Formula  Symmetry  System  Theory  Result
yttrium gallium aluminum nitride YGaAl2N4  P-42m, no. 111  on the lattice of InGaAl2N4  AM05  computed lowest direct bandgap 2.779 eV
Na2CdSiS3Te  Cm  -  DFT (PBEsol)  orientationally averaged effective hole mass (harmonic average) 0.916 m_e; Hill-averaged shear modulus G_H 11.67 GPa; VRH Young's modulus 31.29 GPa; Poisson's ratio (Voigt–Reuss–Hill average) 0.341; polycrystalline P-wave velocity 3.745 km s⁻¹
MnCo5Ni2  I4/mmm  -  HSE06 hybrid DFT  cell volume per atom 12 Å³ per atom
sodium lithium zirconium selenide NaLi3Zr2Se6  C2, no. 5  -  evGW0@r²SCAN  computed band gap E_g 2.2 eV